Compound; Space group; Theory; Electron DOS mass [m0]; Electron effective mass in the lightest direction [m0]; Electron effective mass in the heaviest direction [m0]; Energy of the next band above the CBM at the same k-point, relative to the CBM [eV]; Density of states effective mass of holes mdh [m0]; Smallest principal effective mass of holes [m0]
trigonal CsAu₃Te₂; P-3m1; r2SCAN+rVV10; 0.61; 0.22; 0.32; 1.04; 4.32; 0.85